Calculations on TiCpCl3 adsorbed on Si-terminated C54-TiSi2(111) precovered with 3.3 (Cp) per nm² (simulation cell of 1.82 nm² in the surface plane) with rev-vdW-DF2 yield a largest Ti-C bond length inside the adsorbate of 2.38 Å, a C–C bond length in the adsorbate of 1.42 Å and a largest Ti-Cl bond length inside the adsorbate of 2.27 Å.